First-principles data

Task: estimate the PET-MAD-S 1.6 (machine-learned potential) result for SnSiO4 (space group I-4).
Answer: volume 18 Å^3/atom

Task: estimate the PET-MAD-S 1.6 (machine-learned potential) result for ordered Si3Sn1.5Ge0.5C (space group P3).
Answer: volume 19 Å^3/atom